Q: What does PBE+D3 give for the 1H-AlCaSi (11-20) surface (4.2 Å film) (remark: doubtful: it includes the strain energy of another functional's geometry)?
A: The surface energy σ is 1.2 J m⁻².

Task: estimate the PBE result for Nb2TaBaO6 [Amm2, no. 38].
Answer: density of states within about 0.4 eV of the Fermi energy 0.331 states/eV per atom

Task: estimate the PW91 result for the ordered ZnSe0.5Te0.5 (11-20) surface [P3m1, no. 156] (6.1 Å film).
Answer: conduction band minimum below the vacuum level 3.3 eV

Q: What does r2SCAN give for In incorporated on the Cd sublattice in CdAuLi2 [Fm-3m, no. 225] (1 in 8)?
A: The density of states within about 0.4 eV of the Fermi energy is 0.279 states/eV per atom.

Task: estimate the PBE result for In substituting for Si (site 3 of 8) in SnGeSi4 [Cm] (1 in 24) (remark: doubtful).
Answer: density of states within about 0.4 eV of the Fermi energy 0.104 states/eV per atom

Task: estimate the PET-OMat-S (machine-learned potential) result for Fe6LiSiGe3 [R3m, no. 160].
Answer: incompressibility 131 GPa

Q: What does PBE give for the (100) surface plane of zirconia (ZrO2) [P4_2/nmc, no. 137] (3.6 Å film)?
A: The ionization energy is 6.2 eV.

Q: What does HSE06 give for a sheet of Bi2SSeTe?
A: The calculated bandgap is 1.5 eV.